First-principles data

In₂Al₅P₅As₂ in R3m, neutral P interstitial, 42-atom supercell, elemental reference states / r²SCAN / E_form: 2.85 eV
UGe₃(111) in Pm-3m, t_film = 9.6 Å / r²SCAN+SOC / surface energy γ: 1.18 J m-2
Sc₆NiZn₅ in Cmmm, neutral Sc vacancy (next to 1 Ni, 6 Sc and 7 Zn), 36-atom supercell, elemental reference states / r²SCAN+rVV10 (remark: doubtful: it includes the strain energy of another functional's geometry) / E_form: 2.53 eV
GeTe in R-3m, two-dimensional crystal, 1 ML / LDA / valence band maximum below the vacuum level: 4.64 eV